DFT results

We ran r2SCAN+rVV10 on the (010) surface of orthorhombic O$_4$Sr$_2$Zr in #55 (10.2 Å thick film) and found that its surface formation energy is 1.43 J m⁻².

We ran PBEsol on the (110) surface of tetragonal Mo$_5$Nb$_4$W in #123 (6.8 Å thick film) and found that its surface formation energy is 3.07 J m⁻².

We ran LDA on the (110) surface of monoclinic In$_5$Sn$_6$ in #12 (16.2 Å thick film) (remark: doubtful: it includes the strain energy of another functional's geometry) and found that its surface formation energy is 0.48 J m⁻².

We ran HSE06 on the (100) surface of tetragonal Hf$_2$MgNi$_2$ in #127 (3.6 Å thick film) (remark: doubtful: it includes the strain energy of another functional's geometry) and found that its surface formation energy is 1.95 J m⁻².

When the (10$\bar{1}$0) surface of hexagonal Al$_3$Ga$_2$RuSc$_3$ in #189 (22.9 Å thick film) is calculated with r2SCAN, the surface formation energy is 1.68 J m⁻².

When the (110) surface of tetragonal Ca$_2$Mg$_3$Y in #123 (8.1 Å thick film) is calculated with r2SCAN, the surface formation energy is 0.76 J m⁻².

When the (100) surface of Zn2CdTe3 in Cmc21 (6.6 Å film) is calculated with HSE06, the surface formation energy is 0.23 J m⁻².

When the (100) surface of tetragonal LaMg$_2$Zn$_2$ in #139 (8.6 Å thick film) is calculated with HSE12 (remark: doubtful: it includes the strain energy of another functional's geometry), the surface formation energy is 0.95 J m⁻².

When the (100) surface of Cs2CuBrCl6 in I4/mmm (7.5 Å film) is calculated with LDA (remark: doubtful: it includes the strain energy of another functional's geometry), the surface formation energy is 0.20 J m⁻².

We ran BEEF-vdW on the (100) surface of tetragonal Br$_4$InK$_3$ in #139 (16.3 Å thick film) (remark: doubtful: it includes the strain energy of another functional's geometry) and found that its surface formation energy is 0.14 J m⁻².

We ran r2SCAN+rVV10 on the (110) surface of cubic CuFeHf$_2$ in #225 (6.7 Å thick film) (remark: doubtful: it includes the strain energy of another functional's geometry) and found that its surface formation energy is 2.23 J m⁻².

When the (100) surface of tetragonal Cs$_3$FH$_2$ in #139 (6.5 Å thick film) is calculated with PET-MAD-S 1.6 (machine-learned potential), the surface formation energy is 0.28 J m⁻².